Simulation summary

The point defect V_Ga× in MgRh2Ga4 [P4_2/mnm] (supercell size: 28 atoms) was studied in DFT (r2SCAN), where its N(E) within ~0.4 eV of E_F equals 0.363 states/eV per atom. Within hybrid DFT (HSE06), the (11-20) surface of SrMg2As2 [P-3m1] (8.8 Å film) is found to have an E_vac − E_VBM of 4.6 eV.